Computed values

* LiCa₂BC₂ in P4/mbm: DFT (r2SCAN) largest atomic moment 0.08 μB, magnetisation 0.01 T, size of the spin polarisation at Fermi level 82 %, lead of parallel spins over the best other order 21 meV per magnetic atom
* Na₂NbSbO₆ in P2₁/c: G0W0@r2SCAN (with r2SCAN's spin-orbit coupling added) calculated least direct gap by G0W0 with spin-orbit coupling 4.84 eV, calculated excess of the least direct gap over the band gap by G0W0 with spin-orbit coupling 0.02 eV